Calculated properties

[DFT (r2SCAN)] Ag2Au3Ge (space group P21/m): mean Bader charge (Ag) = 0.23 e, mean Bader charge (Au) = -0.31 e, mean Bader charge (Ge) = 0.47 e